Calculated properties

r2SCAN+rVV10 with HSE06 band edges predicts that a film of Ar(111) on BeO2H2(001) has a valence band step from BeO2H2 to Ar of -2.31 eV and a conduction band step from BeO2H2 to Ar of 0.494 eV.

r2SCAN+rVV10 predicts that Hf(0001) on a SrTiO3(100) substrate (remark: this method failed a lab check: work of separation) has a W_sep of 3.11 J/m2.

r2SCAN gives InAs(110) covered by RhSi a specific interfacial energy of 1.21 J/m2.

HSE06 with r2SCAN's spin-orbit shift gives the 2D heterostructure SnSe2/PtSe2 a computed bandgap of PtSe2 of 1.74 eV and a computed bandgap of SnSe2 of 1.45 eV.

r2SCAN+rVV10 with HSE06 band edges predicts that Fd-3m ZrW2(110) on Fm-3m PbSe(110) (remark: this method failed a lab check: a barrier's change between two metals on one substrate) has a hole Schottky barrier of 0.548 eV.

a dielectric-dependent hybrid + SOC predicts that β-Ga2O3/β-Al0.75In0.25GaO3 on β-Ga2O3(−201) has a conduction band step from β-Ga2O3 to β-Al0.75In0.25GaO3 of 0.544 eV, a computed bandgap of β-Ga2O3 of 5.05 eV and a computed bandgap of β-Al0.75In0.25GaO3 of 5.53 eV.

r2SCAN+rVV10 gives RuAl(100) on a SrSnO3(010) substrate a smallest cross-interface atomic separation of 2.12 Å and an interfacial dipole of 0.0988 eV.

r2SCAN+rVV10 with HSE06 band edges gives a film of Ar(110) on InGaZnO4(11-20) a valence band step from InGaZnO4 to Ar of -4.04 eV and a conduction band step from InGaZnO4 to Ar of 3.39 eV.

r2SCAN+rVV10 predicts that SnF4(001) on an AlAs(110) substrate, coincidence cell 2 has a W_sep of 1.01 J/m2, a smallest cross-interface atomic separation of 1.67 Å and an interfacial dipole of 1.86 eV.

r2SCAN+rVV10 gives BaMoO3(100) on a MgO(100) substrate a smallest cross-interface atomic separation of 2.13 Å and an interfacial dipole of 0.537 eV.

HSE06 + SOC gives the In0.125Ga0.875As0.8125P0.1875/In0.3125Ga0.6875As0.5625P0.4375 interface, strained to GaAs (001) a conduction band step from In0.125Ga0.875As0.8125P0.1875 to In0.3125Ga0.6875As0.5625P0.4375 of 0.00571 eV, a valence band step from In0.3125Ga0.6875As0.5625P0.4375 to In0.125Ga0.875As0.8125P0.1875 of 0.0773 eV, a computed bandgap of In0.125Ga0.875As0.8125P0.1875 of 1.30 eV and a computed bandgap of In0.3125Ga0.6875As0.5625P0.4375 of 1.39 eV.

r2SCAN+rVV10 with HSE06 band edges gives a film of CdCl2(0001) on MgPSe3(0001) a valence band step from MgPSe3 to CdCl2 of -2.23 eV and a conduction band step from MgPSe3 to CdCl2 of -0.374 eV.

r2SCAN+rVV10 gives CuPd(110) on LiTaO3(10−10) (lithium niobate structure) an equilibrium interfacial distance d0 of 1.97 Å.

r2SCAN+rVV10 predicts that BeO(10−10) covered by V(110) has an equilibrium interfacial distance d0 of 2.09 Å.

r2SCAN+rVV10 gives P3121 BeF2(10-11) on Pm-3m RbCaF3(110), fit 3 a W_sep of 1.63 J/m2, a smallest cross-interface atomic separation of 1.52 Å and an interfacial dipole of 1.57 eV.

a dielectric-dependent hybrid + SOC predicts that the β-Ga2O3/β-AlIn0.25Ga0.75O3 interface, strained to β-Ga2O3 (010) (remark: this method failed a lab check: barrier for holes) has a valence band step from β-AlIn0.25Ga0.75O3 to β-Ga2O3 of 0.0690 eV.